Computed values

- amorphous InGaZnO4 of low density (4.75 g/cm³), O atom (neighbours Ga at 1.81 Å (which has 4 O), Ga at 1.89 Å (4 O), Zn at 2.04 Å (4 O)), defect-free, quenched sample 4: r2SCAN ΔSCF (remark: not checked against measurements; a learned potential made the glass) core-level O 1s binding-energy shift (relative to its element's mean in the defect-free film) -0.23 eV
- α-cristobalite SiO2(101) with 4.9 single silanols per nm², O atom (in Cl3H2Hf2O3; bonded to H and 2 Hf) of the adsorbed product of the step Hf-O-H* + HfCl4 → Hf-O-HfCl3* + HCl (earlier: HfCl4 binds at O-H and loses Cl as HCl, then H2O replaces the grafted group's Cl with OH, releasing HCl (three times)), coverage 0.61 per nm²: r2SCAN ΔSCF on r2SCAN+rVV10 geometries (remark: not checked against measurements; the product may have lower forms) core-level O 1s binding-energy shift (relative to O bonded to 2 H in gaseous H2O) -1.36 eV, initial-state part of the O 1s shift (relative to O bonded to 2 H in gaseous H2O) 1.29 eV, final-state (screening) part of the O 1s shift (relative to O bonded to 2 H in gaseous H2O) -2.65 eV
- amorphous 4:2:3 indium-gallium-zinc oxide, O atom (of a hydroxyl; neighbours Zn at 2.03 Å (which has 4 O), Zn at 2.05 Å (5 O), In at 2.26 Å (5 O); H at 0.979 Å; 0.98 Å from the defect) at interstitial H (charge +1; as a hydroxyl; nearest metals Zn at 2.3 Å, Zn at 2.4 Å, Zn at 2.4 Å, In at 2.5 Å and Ga at 3.0 Å): HSE06 ΔSCF on r2SCAN geometries (remark: a learned potential made the glass; without the cell's charged background, about 0.2 eV higher per unit of positive charge) core-level O 1s binding-energy shift (relative to its element's mean in the defect-free film) 1.61 eV
- non-crystalline Hf₀.₅Zr₀.₅O₂ layer over a non-crystalline SiO₂ underlayer, O atom (bonded to 2 Si at 1.57 Å with an angle of 172°; 6.0 Å into the amorphous SiO2 from the interface) in a stack: r2SCAN ΔSCF on HSE06 geometries (remark: atoms' shifts narrowly missed their lab check; one small model of the interface; includes this model's interface dipole) core-level O 1s binding-energy shift (relative to the mean line inside the amorphous Hf0.5Zr0.5O2) 1.82 eV
- alpha-Al₂O₃, Sb at the Al position, charge -2, atom: O with 3 Al at 1.81 to 1.91 Å, 1 Sb at 2.10 Å and 1 O at 2.30 Å, 2.1 Å from the defect: PBEsol ΔSCF on r2SCAN geometries (remark: such values missed their lab check) core-level O 1s binding-energy shift (relative to the perfect crystal) -1.38 eV
- amorphous ZrO2 on amorphous SiO2, O atom (bonded to 2 Zr at 1.93 to 1.94 Å with an angle of 157°; 1.2 Å into the amorphous ZrO2 from the interface) in a stack: HSE06 ΔSCF (remark: atoms' shifts narrowly missed their lab check; one small model of the interface) core-level O 1s binding-energy shift (relative to the mean line inside the amorphous ZrO2) -0.47 eV
- bixbyite In₂O₃, Ga–vacancy complex (Ga_In–V_In), charge -3, on the In site with 6 O at 2.18 Å and the In site with 6 O at 2.13 to 2.23 Å, atom: O with 1 Ga at 1.87 Å and 2 In at 2.12 to 2.15 Å, 1.9 Å from the defect: HSE06 ΔSCF on r2SCAN geometries (remark: such values missed their lab check) core-level O 1s binding-energy shift (relative to the perfect crystal) -1.72 eV
- clean (010) face of orthorhombic NiSi (Pnma, shortest axis b), O atom (bonded to 2 O) of intact adsorbed O3, adsorbed at a surface density of 0.89 × 10¹⁴ per cm²: r2SCAN ΔSCF on r2SCAN+rVV10 geometries (remark: not checked against measurements; the thin slab distorts; the surface is metastable, as it has a lower form; at best metastable, as a reacted form is lower) core-level O 1s binding-energy shift (relative to O bonded to 2 O in gaseous O3, after adding the adsorbate-free surface's work function) -9.86 eV, initial-state part of the O 1s shift (relative to O bonded to 2 O in gaseous O3, after adding the adsorbate-free surface's work function) -4.64 eV, final-state (screening) part of the O 1s shift (relative to O bonded to 2 O in gaseous O3, after adding the adsorbate-free surface's work function) -5.22 eV
- SiO2 on Si0.75Ge0.25(001) strained to Si, O atom (bonded to 2 Si at 1.62 to 1.63 Å with an angle of 145°; 2.6 Å from the defect's centre; 1.5 Å into the amorphous SiO2 from the interface) at an O vacancy with added F (charge +1; 1.8 Å into the amorphous SiO2 from the interface) in a stack: HSE06 ΔSCF (remark: atoms' shifts narrowly missed their lab check; one small model of the interface; the alloy is an ordered stand-in) core-level O 1s binding-energy shift (relative to the mean line inside the amorphous SiO2 without the defect) 0.17 eV
- SiO2 on Si(001) (model 4), O atom (bonded to 1 H at 0.96 Å and 1 Si at 1.60 Å with an angle of 121°; 7.5 Å into the amorphous SiO2 from the interface) in a stack: PBEsol ΔSCF on HSE06 geometries (remark: atoms' shifts narrowly missed their lab check; one small model of the interface) core-level O 1s binding-energy shift (relative to the mean line inside the amorphous SiO2) -0.01 eV, initial-state part of the O 1s shift (relative to the mean line inside the amorphous SiO2) -0.43 eV, final-state (screening) part of the O 1s shift (relative to the mean line inside the amorphous SiO2) 0.42 eV
- amorphous 2:1:1 indium-gallium-zinc oxide, O atom (of those within 4 Å) whose 1s level changes most at an O vacancy (charge 0): HSE06 ΔSCF on r2SCAN geometries (remark: not checked against measurements; a learned potential made the glass; some sites may ionize in a larger cell; some sites include a lasting rearrangement of the glass) core-level O 1s binding-energy shift (relative to its element's mean in the defect-free film, mean over the 4 sites where it's bonded to 2 In and 1 Zn) -0.51 eV
- amorphous 1:3:2 indium-gallium-zinc oxide, O atom (neighbours Ga at 1.83 Å (which has 4 O), Ga at 1.87 Å (5 O), Ga at 1.96 Å (5 O)), quenched sample no. 1, free of defects: r2SCAN ΔSCF (remark: not checked against measurements; a learned potential made the glass) core-level O 1s binding-energy shift (relative to its element's mean in the defect-free film) -0.08 eV